amorphous In-Ga-O with In:Ga = 3:1, O atom (bonded to 2 In and 1 Ga; 2.56 Å from the defect) at interstitial H (charge -1; as H on metal; nearest metals In at 1.8 Å, In at 2.0 Å, Ga at 2.9 Å, In at 3.1 Å and In at 3.3 Å); DFT-r2SCAN (remark: not checked against measurements; a learned potential made the glass; usually not the lowest form at this charge; without the cell's charged background, about 0.2 eV higher per unit of positive charge; with the core hole its sign may differ); initial-state O 1s binding-energy shift (relative to its element's mean in the defect-free film): -0.15 eV; initial-state O 1s binding-energy shift (relative to the same atom without the defect): -0.35 eV
amorphous InGaZnO_x (In/Ga/Zn molar ratio 2/3/1), O atom (bonded to 3 Ga; 3.60 Å from the defect) at interstitial H (charge -1; as a hydroxyl; nearest metals In at 2.3 Å, Ga at 2.5 Å, Ga at 2.6 Å, Ga at 2.7 Å and Zn at 3.0 Å); DFT-r2SCAN (remark: not checked against measurements; a learned potential made the glass; metals trap two of the electrons, and in HSE06 such forms are almost never as stable as charge +1; includes a lasting rearrangement of the glass; without the cell's charged background, about 0.2 eV higher per unit of positive charge; with the core hole its sign may differ); initial-state O 1s binding-energy shift (relative to its element's mean in the defect-free film): -0.17 eV; initial-state O 1s binding-energy shift (relative to the same atom without the defect): -0.35 eV